crystal	case	functional	remark	Hf-177 isotropic HFCC [MHz]	dipolar ¹⁷⁷Hf hyperfine coupling constant T (A∥ = a_iso + 2T) [MHz]
monoclinic hafnium dioxide	niobium substitutional on hafnium adjacent to an oxygen interstitial, charge 0, spin 1/2, about C1 symmetry, nucleus: Hf with 7 O at 2.05 to 2.26 Å, 3.12 Å from the atom with the most spin	r²SCAN on HSE06 geometries	this charge is never the stable one; the isotropic part lacks core polarization	-10.8	-0.38